Calculated properties

According to r2SCAN+rVV10, NbV3Te8 (Cm, monoclinic) has a C46 of 0.2 GPa.

According to HSE06, Tl2GeSe3 (P-1, triclinic) has a calculated direct band gap of 1.78 eV, a calculated E_g (with SOC) of 1.54 eV and a calculated minimum direct band gap with spin-orbit coupling of 1.68 eV. When it is measured, the band gap is 1.7 eV (triclinic).

According to r²SCAN, Sc11Nb3O24 (P1, triclinic) has a number of 3d electrons per scandium atom in filled states of 1.2, a scandium 3d band centre (filled states only, valence band top at zero) of -2.44 eV, a number of 4d electrons per niobium atom in filled states of 2.5, a niobium 4d band centre (filled states only, valence band top at zero) of -3.74 eV, a number of 2p electrons per oxygen atom in filled states of 4.9 and an oxygen 2p band centre (filled states only, valence band top at zero) of -2.02 eV.

At the r2SCAN+U level, CeNbO4 (C2/c, monoclinic) shows a Ce local moment of 0.94 Bohr magnetons.

At the r²SCAN level, Pd3Pt (Cmmm, orthorhombic) shows a number of 4d electrons per palladium atom in filled states of 9.2, a Pd 4d-band center vs. E_F (occupied states) of -2.65 eV, a number of 5d electrons per platinum atom in filled states of 8.9 and a Pt 5d-band center vs. E_F (occupied states) of -3.10 eV.

At the r2SCAN+U level, orthorhombic perovskite YbCrO3 shows an average net Bader charge per Yb atom of 2.13 e, an average net Bader charge per Cr atom of 1.87 e and an average net Bader charge per O atom of -1.33 e.

At the r2SCAN+rVV10 level, Y3RuBi (P2_1/m, monoclinic) shows an average QTAIM atomic volume of Y of 19.5 Å3, an average QTAIM atomic volume of Ru of 30.1 Å3 and an average QTAIM atomic volume of Bi of 47.0 Å3.

At the HSE06 level, C10H8Cl2N8Zn (Cc, monoclinic) shows a calculated direct band gap of 4.58 eV and a calculated E_g (with SOC) of 4.48 eV.